Calculated properties

r2SCAN on HSE06 geometries run on wurtzite GaN, Ga-site Ru (RuGa), charge 0, spin 1/2, about Cs symmetry, nucleus: N with 3 Ga at 1.91 to 1.95 Å and 1 Ru at 2.03 Å, 2.03 Å from the atom with the most spin, mean of 2 alike (remark: in a test radical the isotropic part was over 25% off the all-electron value) finished: isotropic part of the nitrogen-14 hyperfine tensor = 16.8 MHz, nitrogen-14 anisotropic hyperfine parameter (A∥ − a)/2 = 4.68 MHz
r²SCAN run on YAl3N4 [Cm], Pb on Al's site, an ordered alloy, on the 2a site with 4 N neighbours at a mean 1.96 Å finished: QTAIM charge of the Pb atom with the defect in the +1 charge state = 1.46 e, QTAIM charge of the Pb atom with the defect in the 0 charge state = 1.09 e, QTAIM charge of the Pb atom with the defect in the -1 charge state = 0.87 e, QTAIM charge of the Pb atom with the defect in the -2 charge state = 0.38 e
r²SCAN run on interstitial O near the a-HfO2/a-SiO2 interface, 5.3 Å from interface 1 in a-HfO2, bonded to 2 O for q = +2 and to 3 Hf for q = -2 (remark: one site in one model; a metastable level in HSE06; the glass itself may hold the carrier; the same calculation in HSE06 missed its lab check) finished: Fermi level above the amorphous HfO2 VBM at which charge states +2 and +1 have equal formation energy = 0.52 eV
HSE06 run on tetragonal rutile SnO2, Sn-site Cr (CrSn), charge -1, spin 3/2, about D2h symmetry, nucleus: Cr with 6 O at 2.02 to 2.03 Å, part of the defect and with the most spin (remark: transition-metal guests' couplings missed their lab check; the orbital term is left out, and may be large) finished: weakest principal component of the chromium-53 hyperfine interaction = 29.5 MHz, intermediate-magnitude principal HFCC A_ii(⁵³Cr) = 30.9 MHz, strongest principal component of the chromium-53 hyperfine interaction = 33.3 MHz, core-electron part of the ⁵³Cr isotropic HFCC = 55.9 MHz